According to MACE-MPA-0 (machine-learned potential), AcBr2I (#63) has a bulk modulus of 20 GPa.
At the optB86b-vdW level, a two-dimensional crystal of TaSn3S6Se2 (#6) (1 layer thick) (remark: doubtful: it includes the strain energy of another functional's geometry) shows a formation energy of -0.55 eV per atom.
At the RS-DDH level, P_Sb in Lu3Au3Sb4 (#220) (1/16 substitution) shows a calculated widest gap near the Fermi level of 0.844 eV and a calculated gap between filled and empty levels of 0.844 eV.
According to Stillinger-Weber (force field), ordered Zn0.5Hg0.5Se0.125S0.125Te0.75 (#8) has a volume of 29.1 Å³ per atom.
According to r²SCAN+rVV10, a two-dimensional crystal of zirconium tungstate has an ionization potential of 9.32 eV.
According to DFT-PBEsol, neutral v_Te in CuTe2Se2 (#2) (30-atom host supercell) has a mean outward shift of the defect site's first shell of neighbours of 0.114 Å and a largest shift of a host atom of 1.232 Å.
At the DFT-HSE06 level, Hf8Sn (#139) (remark: doubtful: it includes the strain energy of another functional's geometry) shows a formation energy of -0.09 eV per atom.
At the PET-MAD-S 1.6 (machine-learned potential) level, CsNaPo (#129) shows a formation energy of -1.11 eV per atom.
At the DFT-HSE06 level, the (100) face of LaCuS2 (#62) (14.3 Å thick film) shows a calculated band gap of 2.81 eV.
At the DFT-HSE06 level, BaNiSb (#198) (remark: doubtful: it includes the strain energy of another functional's geometry) shows a formation energy of -0.72 eV per atom.
According to DFT-PBEsol, the (100) face of tungsten digermanide (#62) (6.4 Å thick film) has a density of states within about 0.2 eV of the Fermi level of 0.661 states/eV per atom.
At the optB88-vdW level, the (11-20) face of ZrNb3Al2C2 (#156) (4.7 Å thick film) shows a work function of 3.42 eV.